Computed values

With r2SCAN+rVV10, we obtain for hexagonal ZrMoSe2Te2 [P-6m2] a lowest zone-centre optic mode frequency (negative when imaginary) of 19.67 cm⁻¹.